First-principles data

| Crystal | Symmetry | System | Functional | Result |
|---|---|---|---|---|
| monoclinic Ag2CuGaF6 | #12 | - | r2SCAN | lowest optical phonon frequency at Γ (imaginary shown as negative) 24.55 1/cm; mean electronic dielectric constant ε∞ 3.486; long-wavelength refractive index n∞ averaged over polarisation directions 1.867 |
| orthorhombic NbO2At | #63 | - | r2SCAN+D3(BJ) | lowest optical phonon frequency at Γ (imaginary shown as negative) -167.1 1/cm |
| tetragonal ordered InAs0.8Sb0.2 | #82 | strained +3.6% in shear between [001] and [110] | PBEsol | lowest optical phonon frequency at Γ (imaginary shown as negative) 52.18 1/cm |
| orthorhombic KCaBr3 | #63 | (001) in-plane biaxial strain of -0.75% | PET-OMat-S (machine-learned potential) | lowest optical phonon frequency at Γ (imaginary shown as negative) 37.05 1/cm |
| rhombohedral KZn2BO3Cl2 | #155 | (0001) in-plane biaxial strain of +1.5% | SevenNet-l3i5 (machine-learned potential) | lowest optical phonon frequency at Γ (imaginary shown as negative) 43.23 1/cm |
| hexagonal Ba2PdAuP2 | #187 | 4 GPa | rev-vdW-DF2 | lowest optical phonon frequency at Γ (imaginary shown as negative) 70.73 1/cm |
| CdAlSiN3 | P21 | +3% biaxial strain in the (100) plane, other dimensions held | HSE06 | lowest optical phonon frequency at Γ (imaginary shown as negative) 106.8 1/cm |
| rhombohedral Al2AuZn3 | #166 | - | PBEsol | lowest optical phonon frequency at Γ (imaginary shown as negative) -60.81 1/cm |